LDA on r²SCAN+rVV10 geometries predicts that a free-standing HfO$_2$ slab (parent phase: tetragonal P42/nmc, orientation: (001), cation layers: 6) (reference cell for hkl: 3.6 × 3.6 × 5.2 Å, adsorbate loading per face: 1 HF per 25 Å²) (remark: not checked against measurements; the film left that phase as it relaxed, and what it became depends on the search) has an excess energy per surface area (mean of both faces, relative to the crystal and free HF at 0 K) of -0.254 J/m², an energy relative to the bulk monoclinic (P21/c) phase and free HF at 0 K of 47.4 meV per cation and an energy change from the bare film (per HF taken up, negative if favorable) of -3.177 eV.